DFT results

HfNbSiGeO8 (space group Cm)
functional: PBE
mean Nb-site bond distance (CN = 6): 2.047 Å

monoclinic NbPO₅ (niobium oxide phosphate) (space group C2/c)
functional: r2SCAN
mean Nb-site bond distance (CN = 6): 1.974 Å

Nb2S3Se (space group Pm)
functional: PBE+D3(BJ)
mean Nb-site bond distance (CN = 6): 2.497 Å

monoclinic Hf3 Nb1 O8 (space group P2/m)
functional: r2SCAN
mean Nb-site bond distance (CN = 6): 2.070 Å

monoclinic Nb1 Re1 S2 Te2 (space group Pm)
functional: PBE+D3(BJ)
mean Nb-site bond distance (CN = 6): 2.633 Å

monoclinic Nb1 Pt1 S4 (space group P2/m)
functional: PBE+D3(BJ)
mean Nb-site bond distance (CN = 6): 2.472 Å

HfNbTe4 (space group P2/m)
functional: rev-vdW-DF2
mean Nb-site bond distance (CN = 6): 2.826 Å

monoclinic Hf2 Nb1 O8 Zr1 (space group P2)
functional: r2SCAN
mean Nb-site bond distance (CN = 6): 2.046 Å

monoclinic Nb3 S6 Se2 Sn1 (space group Pm)
functional: PBE+D3(BJ)
mean Nb-site bond distance (CN = 6): 2.522 Å

NbMo3N4 (space group P2/m)
functional: r2SCAN
mean Nb-site bond distance (CN = 6): 2.200 Å

monoclinic Li4 Nb1 O6 Sb1 (space group C2)
functional: PBE
mean Nb-site bond distance (CN = 6): 2.021 Å

monoclinic Nb1 P3 Ta1 W1 (space group Cm)
functional: r2SCAN
mean Nb-site bond distance (CN = 6): 2.514 Å

orthorhombic Nb1 O4 W1 (space group Cmmm)
functional: PBE
remark: doubtful
mean Nb-site bond distance (CN = 6): 2.071 Å

monoclinic ordered NbMoSe₃.₅Te₀.₅ (space group Pm)
functional: PBE+D3(BJ)
mean Nb-site bond distance (CN = 6): 2.633 Å

monoclinic ordered NbSnS₂.₅Se₁.₅ (space group Cm)
functional: rev-vdW-DF2
mean Nb-site bond distance (CN = 6): 2.534 Å

monoclinic Mo1 Nb1 S2 Se2 (space group Pm)
functional: PBE+D3(BJ)
mean Nb-site bond distance (CN = 6): 2.518 Å

NbTiRu2O8 (space group P2/m)
functional: PBEsol
mean Nb-site bond distance (CN = 6): 1.995 Å

monoclinic Hf5 N6 Nb1 (space group C2/m)
functional: r2SCAN
mean Nb-site bond distance (CN = 6): 2.315 Å